Simulation summary

- Ta at the Σ13 (320)[001] symmetric tilt grain boundary in fcc Cu, one solute atom per 0.69 nm²: DFT (r2SCAN) (remark: not checked against measurements) free surface segregation energy E_seg (bulk Cu substitutional reference, most stable site on either fracture surface, exothermic negative) -0.38 eV